First-principles data

| compound | space group | system | functional | remark | result | expt. |
|---|---|---|---|---|---|---|
| 2H-WSe2 | P63/mmc | Rh on W's site | r2SCAN+rVV10 with HSE06 band edges | - | transition level above valence band (+1/0) 0.57 eV; transition level below conduction band (+1/0) 0.93 eV; transition level above valence band (0/-1) 0.77 eV; transition level below conduction band (0/-1) 0.73 eV; transition level above valence band (-1/-2) 1.39 eV; transition level below conduction band (-1/-2) 0.11 eV | - |
| Bi2Si3O9 | P63/m, No. 176 | silicon-site arsenic (As_Si) | r2SCAN with HSE06 band edges | - | transition level above valence band (+1/-1) 3.09 eV; transition level below conduction band (+1/-1) 2.00 eV | - |
| gallium nitride (GaN) | - | manganese-nitrogen pair (Mn_Ga–N_i) | DFT-r2SCAN | - | transition level above valence band (+2/+1) 0.37 eV; transition level above valence band (+1/0) 0.68 eV; transition level above valence band (0/-1) 2.09 eV | - |
| K2U3O8(IO3)4 | P-1 | (010) surface, ending in O over O and K, from the bulk band edges | DFT-r2SCAN | - | ionization energy 7.49 eV | - |
| Cu2InGaTe2Se2 | C2 | (110) surface, ending in Te over In, from the bulk band edges | DFT-HSE06 | - | electron affinity 4.19 eV | - |
| K2Fe(SO4)F3 | Pbcn, No. 60 | (010) face, 2 O termination above S, 2 O, 2 K, F and 2 F, from the bulk band edges | DFT-HSE06 | - | electron affinity 4.76 eV | - |
| UGeS | P4/nmm | (100) surface, ending in UGeS over UGeS | DFT-r2SCAN | - | tensile surface stress averaged over directions 0.9 N/m | - |
| LaCuSe2 | P21/c | Br on Se's site, site 4e at 0.41 0.11 0.72 | DFT-HSE06 | further charges may be stable | transition level above valence band (+1/0) 1.71 eV; transition level below conduction band (+1/0) 0.02 eV | - |
| C12H6F2N2O4Zn | Fdd2, No. 43 | - | r2SCAN+rVV10 | - | layer thickness between outermost nuclei 8.75 Å; layer spacing in the crystal 4.97 Å; shortest contact between layers 2.28 Å | - |
| RhSnS | P21/c | Cl on S's site | r2SCAN with HSE06 band edges | further charges may be stable | zero phonon line (electron capture at charge +1) 0.33 eV; relaxation energy (electron capture at charge +1) 0.11 eV; mean phonon energy (electron capture at charge +1) 27 meV; lower bound on the Huang Rhys factor (electron capture at charge +1) 4.2; classical barrier to nonradiative capture (electron capture at charge +1) 0.11 eV; emission peak if radiative (electron capture at charge +1) 0.22 eV | - |
| FeAs4 | C2221, No. 20 | arsenic-site silicon (Si_As), 8c site at fractional coordinates (0.22, 0.48, 0.7), growth optimized for forming this defect | r2SCAN with HSE06 band edges | - | formation energy with Fermi level in mid gap 0.35 eV | - |
| NbCoAs | Pnma, No. 62 | dilute Ni dopant | DFT-r2SCAN | it replaces Co; with a chemical potential of 0.0 eV for the replaced atom | heat of solution from its element -0.14 eV | - |
| Sr(SH)Cl | C2/m | - | DFT-HSE06 | - | calculated layer band gap 5.39 eV | - |
| CuCo(PO4)2 | P21/m, No. 11 | (10-1) face, 3 O termination above Co, from the bulk band edges | DFT-HSE06 | - | electron affinity 7.92 eV | - |
| alpha-chromia | - | (10-11) face, O termination above Cr, O and Cr, from the bulk band edges | DFT-HSE06 | - | electron affinity 2.68 eV | Cr2O3 (R-3c): electron affinity = 3.93 eV |
| CaSnO3 | Pnma | Li on Ca's site | r2SCAN with HSE06 band edges | - | transition level above valence band (0/-1) 1.20 eV; transition level below conduction band (0/-1) 2.99 eV | - |